Simulation summary

AlZnAg (space group P3m1) was studied in DFT (r2SCAN), where its energy of formation equals 0.00 eV/atom.
a MoNbSr2O6(111) slab (space group C2/m) was studied in r²SCAN+rVV10, where its surface energy equals 1.70 J/m2.
Within DD-RSH-CAM with spin-orbit coupling, Cd2CaP2 (space group P-3m1) is found to have a theoretical excess of the least direct gap over the band gap by DD-RSH-CAM of 0.00 eV.
Within hybrid DFT (HSE06), Gd2NCl3 (space group P-1) is found to have a theoretical band gap of 4.42 eV.